Calculated properties

GGA-PBE predicts that Sr2MgReO6 (space group No. 225) has a mean density of states in a window of roughly ±0.2 eV centred on E_F of 0.371 states/eV per atom and a spin polarization P close to the Fermi level of 75.51 %.
GGA-PBEsol gives a nanosheet of AgPb4O4Cl (+1% biaxial strain in its plane) an electron affinity (EA) of 2.85 eV.
GGA-PBEsol gives rutile ZnF2 (space group P42/mnm) (remark: without LO-TO splitting) a highest Γ-point phonon frequency of 507 1/cm. In experiments on ZnF2 (P42/mnm), the highest zone-centre phonon is 522 cm⁻¹ (rutile, single crystal, B2g, Raman).
rev-vdW-DF2 predicts that Al3B5N8 (space group No. 25) has a computed E_g (direct) of 3.019 eV.